Computed values

At the PBE+D3(BJ) level, InB5N6 (space group P-6m2) shows a density of 3.127 g/cm3, an average nearest-neighbor distance of 1.630 Å, an a-axis lattice constant of 2.823 Å, a cell length c of 19.46 Å and an average In-site bond length (3 nearest neighbors) of 1.630 Å.
At the PBE+U level, trigonal GdNbV₄ (space group P3̄m1) shows a largest single-site spin moment (m_max) of 7.000 μB.
At the DFT (PBE) level, cubic In₃O₄ (space group Fd3̄m) shows a V/N of 14.8 Å³ per atom.
According to PET-OMat-S (machine-learned potential), Heusler TaRu₂Al (space group Fm3̄m) (at 5 GPa) has a V/N of 14.5 Å³ per atom.
At the r2SCAN meta-GGA level, tetragonal Sr₂PbTi₃O₉ (space group P4/mmm) (+1% (001) biaxial strain) shows a strain-induced change in total energy of 2.498 meV per atom and a mean in-plane stress σ_∥ (positive = tensile) of 3.585 GPa.
According to r2SCAN meta-GGA, orthorhombic RbScHf₂O₆ (space group Amm2) (at 5 GPa) has a hole effective mass (harmonic mean over directions) of 1.734 m_e.
According to r²SCAN+rVV10, GePbCSn (space group P3m1) has a density of electronic states g(E) within roughly 0.2 eV on either side of the Fermi level of 0.492 states/eV per atom and a mean magnitude of the group velocity on the Fermi surface of 6.849 10⁵ m/s.
At the DFT (PBEsol) level, trigonal ordered W₀.₅Mo₀.₅N (space group P3̄m1) (uniaxial strain ε = +0.5% along [0001]) shows an average strain perpendicular to the loading direction of -0.141 %.
At the PBE+D3(BJ) level, trigonal TaWS₂Se₂ (space group P3m1) shows a V/N of 19.3 Å³ per atom.
According to GW (G0W0 from PBE), monoclinic ZnAl₂SnN₄ (space group Pm) has a calculated band gap E_g of 1.83 eV.
According to DFT (PBE), SnSiO4 (space group Cmmm) (-1% uniaxial strain along [001]) has a strain-induced change in total energy of 1.144 meV per atom and an applied uniaxial stress (σ > 0 for tension) of -3.615 GPa.
At the DFT (PBE) level, a free-standing 2D crystal of hafnium disulphide (uniaxial ε = +2% along the shortest lattice translation) shows a calculated direct band gap of 1.967 eV.
According to r2SCAN meta-GGA, Hf3ZrO8 (space group Cmmm) (at 10 GPa) (remark: doubtful) has a hole effective mass (harmonic mean over directions) of 0.703 m_e.
According to DFT (PBEsol), monoclinic zinc metavanadate (space group C2) (uniaxial strain ε = +1% along [001]) has an a-axis lattice constant of 9.816 Å, a unit-cell edge length b of 3.595 Å, a cell length c of 6.800 Å, a density of 3.666 g/cm3, an average nearest-neighbor distance of 1.737 Å and a minimum first-shell distance around V of 1.658 Å. Experiment gives unstrained ZnV2O6 (C2) a density of 4350 kg/m³.
According to PET-OMat-S (machine-learned potential), TaNbO5 (space group P2/m) has a V/N of 12.8 Å³ per atom.
According to HSE06 hybrid DFT, KLaTi2O6 (space group I-42m) has a calculated band gap E_g of 3.40 eV.